fcc Ir(111) / 1 atomic plane of bcc Ta(110) / fcc Ir(111) junction, listed from the bottom up, matched at 6:5:6 surface cells, strained by up to 0.9%, each crystal's close-packed rows turned from the last one's by 19° then 19°, the two leads aligned | RPBE (remark: the same calculation in r2SCAN missed its lab check; an idealized interface) | interfacial adhesion energy between the Ta and the upper Ir: 5.14 J m⁻²
hcp Ru(0001) / 6 atomic planes of O-terminated rutile RuO2(100) / hcp Ru(0001) junction, listed from the bottom up, matched at 12:5:12 surface cells, strained by up to 3%, close-packed rows parallel | RPBE (remark: the same calculation in r2SCAN missed its lab check; an idealized interface; a layer is distorted or partly rebuilt) | adhesion energy between the RuO2 and the upper Ru: 1.44 J m⁻²
fcc Rh(111) / Pd3Si-terminated Fe2P-type Pd2Si(0001) junction, listed from the bottom up, matched at 16:3 surface cells, strained by up to 2.1%, each crystal's close-packed rows turned from the last one's by 21° | RPBE (remark: the same calculation in r2SCAN missed its lab check; an idealized interface; a lower structure may exist) | interfacial work of adhesion, Pd2Si overlayer on Rh: 2.42 J m⁻²
bcc W(110) / 4 atomic planes of hcp Ti(0001) / hcp Ru(0001) junction, listed from the bottom up, matched at 10:9:12 surface cells, strained by up to 3.8%, each crystal's close-packed rows turned from the last one's by 0° then 29° | r2SCAN (remark: this method missed its lab check; an idealized interface) | work of adhesion (between the lower W and the Ti): 5.00 J/m² | interfacial adhesion energy between the Ti and the upper Ru: 4.91 J m⁻²
coincidence interface of Cu(111) with two sheets of 2H-MoS2, matched at 19:12 surface cells, rotated by 6.6°, MoS2 strained by -0.2% and -0.2% | r2SCAN+rVV10 (remark: the same calculation in r2SCAN missed its lab check; an idealized interface) | interfacial adhesion energy: 1.04 J m⁻²
the fcc Rh(111) / 7 atomic planes of Ta-terminated rock-salt TaN(111) / fcc Rh(111) junction, listed from the bottom up, matched at 4:3:4 surface cells, strained by up to 0.1%, each crystal's close-packed rows turned from the last one's by 30° then 30°, the two leads aligned | PBEsol (remark: the same calculation in r2SCAN missed its lab check; an idealized interface) | adhesion energy between the TaN and the upper Rh: 6.15 J m⁻²
rock-salt TiC(001) / bcc Mo(110) junction, listed from the bottom up, matched at 5:7 surface cells, strained by up to 1.5%, each crystal's close-packed rows turned from the last one's by 9° | r2SCAN (remark: this method missed its lab check; an idealized interface) | work of adhesion (W_adh) between the lower TiC slab and the upper molybdenum slab: 3.43 J m⁻²
the fcc Ir(111) / 4 atomic planes of rock-salt TiN(001) / fcc Ir(111) junction, listed from the bottom up, matched at 16:11:16 surface cells, strained by up to 2.4%, each crystal's close-packed rows turned from the last one's by 4° then 4°, the two leads aligned | r2SCAN (remark: this method missed its lab check; an idealized interface; a lower structure may exist) | adhesion energy between the TiN and the upper Ir: 2.07 J m⁻²